Simulation summary

Within r²SCAN, Pb substituting for Ge in Fe3Ge (Pm-3m) (1 in 8) is found to have a substitution energy of 2.10 eV.
Within LDA, the (110) surface of BaSrAl2 (Cmcm) (4.4 Å film) is found to have a density of states within about 0.2 eV of the Fermi level of 0.694 states/eV per atom.
The (100) surface of Sc5AsSe4 (Immm) (3.8 Å film) was studied in rev-vdW-DF2 (remark: doubtful: the cell's symmetry or starting geometry may have kept it from a lower structure), where its work function equals 3.53 eV.
As incorporated on the Ti sublattice in tetragonal perovskite PbTiO3 (1 in 8) was studied in LDA, where its computed widest gap near the Fermi level equals 0.860 eV and its computed gap between filled and empty levels equals 0.122 eV.
A neutral S monovacancy (site 2 of 3) in In2Ga2S3Se (R3m) (32-atom cell) was studied in HSE06+D3(BJ), where its computed widest gap near the Fermi level equals 1.068 eV and its computed gap between filled and empty levels equals 1.068 eV.
Cs2PtIClBr2 (Pm) was studied in HSE06, where its bulk modulus equals 8 GPa.
CrIr3 (Pm-3m) was studied in mBEEF, where its magnetic moment equals 0.35 μB/atom.
Zr3NbN3 (Cmcm) was studied in PET-OMat-S (machine-learned potential) (remark: without LO-TO splitting), where its highest zone-center phonon equals 555 cm-1.